WC gives Sr₅La (P4/mmm) a DOS near EF (about ±0.2 eV) of 1.394 states/eV per atom.

DFT-PBEsol predicts that Ti8NiCd3 (P4/mmm) has an E_form of -0.1 eV per atom.

DFT (r2SCAN) gives Li₂SrSe₂ (P3̄m1) (remark: without LO-TO splitting) a highest optical phonon frequency at Γ of 355 1/cm.

rSCAN gives MnPtPdNi₅ (P4/mmm) a DOS near EF (about ±0.2 eV) of 0.970 states/eV per atom, a spin polarization near the Fermi level of -63.64 % and a highest spin moment of any atom of 3.723 μ_B.

MACE-MPA-0+D3(BJ) (machine-learned potential) predicts that WMoSSe₃ (Pm) (uniaxial [010] strain of +1.6%) has a V/N of 20 Å3/atom.

DFT (LDA) gives CoMn (P3m1) ((101̄0) in-plane biaxial strain of -1.2%) a DOS near EF (about ±0.2 eV) of 1.588 states/eV per atom, a Fermi-surface average of vF of 2.210 10⁵ m/s, a spin polarization near the Fermi level of -2.64 % and a highest spin moment of any atom of 0.673 μ_B.

rev-vdW-DF2 gives Zr2WS2Se4 (P3m1) a V/N of 22 Å3/atom.

PBEsol+D3+SOC predicts that AuZn2 (Immm) has a DOS near EF (about ±0.2 eV) of 0.260 states/eV per atom and a Fermi-surface average of vF of 11.42 10⁵ m/s.